Calculated properties

compound	space group	case	functional	remark	result	experimental value
Hf3ZrS5Te3	P3m1	neutral tellurium-on-sulfur antisite defect (site 1 of 5), 48-atom cell, from the pure elements	r²SCAN+D3(BJ)	-	defect formation energy 1.4 eV	-
NbS2	R3m	-	r²SCAN+D3(BJ)	-	lattice constant a 3.357 Å; c 53.21 Å; ρ 4.519 g cm⁻³; avg. NN distance r_NN 2.471 Å; average layer spacing d_avg 5.912 Å	NbS2 (phase not stated): density = 4.4 g/cm³
Y2ZnGeN4	Pm	-	r²SCAN+D3(BJ)-ATM	-	calculated largest energy gap near the Fermi level 1.011 eV; calculated highest occupied to lowest unoccupied eigenvalue gap 1.011 eV	-
L21 FeCo2Ge	-	-	PBEsol+DMFT	-	largest paramagnetic-state d-shell local moment at long times 2.573 μB; maximum equal-time d-shell moment 2.761 μB	-
BaNiO2	Cmcm	(100) slab, 8.4 Å film	r²SCAN	doubtful: the gap is so narrow that the bands may be crossed or inverted	calculated smallest direct gap 0.145 eV	-
Sn2SiGe2	C2/m	-	GGA-PBEsol	-	electronic DOS in a window of about ±0.2 eV centered on the Fermi energy 0.504 states/eV per atom	-
LaSc2Al3	P4/mmm	(110) surface, 7.3 Å film	DFT-LDA	doubtful: it includes the strain energy of another functional's geometry	surface energy γ 1.4 J m⁻²	-
BaAuO2	P63/mmc	(11-20) slab, 8.4 Å film	r²SCAN+D3(BJ)	-	electron work function 4.6 eV	-